Simulation summary

rev-vdW-DF2 on r2SCAN+rVV10 geometries run on amorphous phase of MgSiO3, one Kr atom, at one cell's bottleneck, in a ring of 3 Mg, 6 Si and 9 O atoms, centred 1.11 Å from the nearest atom of the undisturbed glass, closest contact Kr to O 2.61 Å (remark: not checked against measurements; a learned potential made the glass; bonds of the glass change; a lower path may be missing) finished: activation energy for permeation, from the gas phase to the top of the easiest path through the glass = 4.33 eV, diffusion activation energy ED (maximum along the most favourable pathway through the glass, measured from the most stable site) = 3.05 eV